Simulation summary

Task: estimate the DFT-r2SCAN result for GaIn$_{3}$Pd$_{4}$Sr$_{2}$ [P$\bar{4}$m2].
Answer: abs(C$_{Q}$) for Ga 12.3 MHz and highest Ga NQR frequency 6.14 MHz

Task: estimate the DFT-r2SCAN result for Ga$_{4}$Rh$_{4}$La$_{3}$ [I$\bar{4}$3m].
Answer: interband part of Im ε(ω) at a photon energy of 3 eV 11 and interband part of Im ε(ω) at a photon energy of 5 eV 8.2

Q: What does r²SCAN+rVV10 shifted to the HSE06 gap give for C$_{12}$H$_{8}$MnN$_{4}$S$_{2}$ [C2/c]?
A: The refractive index extrapolated to infinite wavelength is 1.87, the high-frequency dielectric constant is 3.50, the index of refraction n for 589 nm light is 1.93, the optical anisotropy Δn in the long-wavelength limit is 0.362, the birefringence at 589 nm is 0.402 and the Abbe value is 20.

Q: What does DFT-r2SCAN give for GaY$_{4}$Se$_{3}$ [Cmmm]?
A: The atomic volume is 25 Å3/atom.

Task: estimate the DFT-r2SCAN result for the 121Sb Mössbauer spectrum of Pd$_{6}$Ba$_{2}$Sb [C2/m].
Answer: isomer shift at Sb nuclei (InSb standard) 1.55 mm/s, Sb Mössbauer quadrupole coupling constant e²qQ 0.98 mm/s, V$_{zz}$ at the Sb nucleus -2.23 ×10²¹ V/m² and η of the EFG at Sb 0.72

Q: What does r²SCAN shifted to the HSE06 gap give for CaGd4ON4 [I4/m]?
A: The refractive index extrapolated to infinite wavelength is 2.84, the high-frequency dielectric constant is 8.09, the index of refraction n for 589 nm light is 2.85, the optical anisotropy Δn in the long-wavelength limit is 0.111, the birefringence at 589 nm is 0.007 and the direct optical absorption onset E$_{onset}$ at 1 μm⁻¹ is 1.13 eV.

Q: What does DFT-r2SCAN give for Sc$_{5}$SeS$_{4}$ [Immm]?
A: The ΔH$_{f}$ is -2.0 eV per atom.

Q: What does r²SCAN+U give for CoF4Na2 [Pbam]?
A: The energy separation to the next valence band of the same spin is 0.07 eV.